Simulation summary

crystal & space group & method & result \\
\hline
Ni12As5 & I4/m & r2SCAN & product of resistivity and electron mean free path along the least favourable axis 20.5 ×10⁻¹⁶ Ω m² \\
Sr2Zn & Pnma & r2SCAN & atomic volume 37 Å³/atom \\
Ba6N2Si5 & Pmmn & r2SCAN & E_form -0.7 eV atom⁻¹ \\
AlFe2Si & Pm-3m & r2SCAN & Fe local moment 0.21 μB \\
AlMnNiPt & I-4m2 & r2SCAN & minimum Mn–Ni interatomic distance 2.61 Å; minimum Mn–Pt interatomic distance 2.61 Å; minimum Ni–Al interatomic distance 2.61 Å \\
F8O2SrV2 & C2/m & r2SCAN+rVV10 & in-plane electron effective mass 12 m_e; density of states effective mass for electrons 15 m_e; CB effective density of states at 300 K 1.5e+21 per cm³; gap to the next-higher conduction band 0.00 eV; effective mass (holes) 7.3 m_e; in-plane hole effective mass m*h,∥ 6.8 m_e \\
PCl3 & Pnma & r2SCAN+rVV10 & me*[100] 2.0 m_e; electron effective mass along [010] 2.4 m_e; c-axis electron effective mass 4.0 m_e \\
silver diphosphide & C2/m & r2SCAN & density of states at the Fermi level 0.051 per eV per atom \\